## TlBa2SmO5 [Pnma]
r²SCAN results
remark: 4f moments left out
total magnetic moment per atom: 0.00 Bohr magnetons per atom

## Cd4Nb3SbO14 [R-3m]
r²SCAN results
mass per unit volume: 6.39 g/cm³
energy relative to the most stable decomposition products: 5 meV atom⁻¹
cohesive energy (E_coh): 5.13 eV per atom

## bismuth sesquioxide [Fd-3m]
HSE results
calculated electronic band gap: 3.79 eV
experiment: Bi2O3 (phase not stated): band gap 2.8 eV (300 K, direct)

## CdTe [P42/mnm]
r2SCAN+rVV10 results
calculated electronic band gap: 1.31 eV
experiment: CdTe (cubic, F-43m): band gap 1.44 eV (direct)

## LaY35UMo5O72 [P1]
r²SCAN results
atomic volume: 13.7 Å^3/atom

## LaPS [Pnma]
r2SCAN+rVV10 results
calculated electronic band gap: 0.49 eV

## Nb3Al2C2 (110) [I4/mmm]
r²SCAN results
surface energy per unit area: 1.53 J/m^2

## Zr2ON2 [Ibca]
HSE results
calculated direct gap E_g^dir: 2.90 eV
calculated electronic band gap E_g with SOC included: 2.74 eV
mass per unit volume: 5.84 g/cm³
energy relative to the most stable decomposition products: 11 meV atom⁻¹

## Ca2AlNbO6 [P21/c], neutral oxygen-site vacancy, O-rich
r²SCAN results
defect formation enthalpy ΔH_f: 6.89 eV

## Ag3TaF8 [P1]
r2SCAN+rVV10 results
atomic volume: 12.9 Å^3/atom

## TlGa11As12 [P3m1], start: r²SCAN
GW (G0W0@r2SCAN) results
calculated electronic band gap: 0.98 eV

## Sr7Mg5Si8O28 [P1]
MS2 results
mass per unit volume: 3.59 g/cm³

## Hf3AuGa [Pmn21]
r²SCAN results
total magnetic moment per atom: 0.04 Bohr magnetons per atom

## Ba21OSe6S8F12 [P31m]
r²SCAN results
mass per unit volume: 4.70 g/cm³
energy relative to the most stable decomposition products: 30 meV atom⁻¹
cohesive energy (E_coh): 5.04 eV per atom

## ZrNiH3 (010) [Cmcm], no spin
r²SCAN results
surface energy per unit area: 1.27 J/m^2

## Ti7Pd11In2 [P4/mmm]
r²SCAN results
atomic volume: 16.0 Å^3/atom

## trigermanium tetranitride [P31c]
HSE results
atomic volume: 12.4 Å^3/atom

## Ni2Sc2O7 [Fd-3m]
r²SCAN results
mass per unit volume: 5.03 g/cm³
energy relative to the most stable decomposition products: -31 meV atom⁻¹
cohesive energy (E_coh): 5.66 eV per atom

## Y5Sc2S8 [Immm]
r²SCAN results
atomic volume: 21.5 Å^3/atom

## β-silver orthomolybdate (110)
r²SCAN results
surface energy per unit area: 0.47 J/m^2

## BaZrBi [I4/mmm]
r2SCAN+rVV10 results
largest local moment: 0.47 μ_B
J_s: 0.00 T
magnitude of the spin polarisation P at the Fermi energy: 0.00 %
energy advantage of parallel spin alignment over the best alternative arrangement: -10 meV per magnetic atom

## AuSc31Se32S16 [C2/m]
r2SCANh results
atomic volume: 23.3 Å^3/atom

## Lu2Hf2O7 [Ama2]
HSE results
calculated direct gap E_g^dir: 5.32 eV
mass per unit volume: 9.82 g/cm³
energy relative to the most stable decomposition products: 52 meV atom⁻¹
experiment: Lu2Hf2O7 (disordered fluorite, Fm-3m): density 9.4 g/cm³ (approximate value)

## ordered BeSe0.5S0.5 [Pmn21]
derived from a search for surface states (r2SCAN) results
remark: may differ on a face or cut of like energy
surface-to-bulk band gap ratio (semilocal DFT): 94 %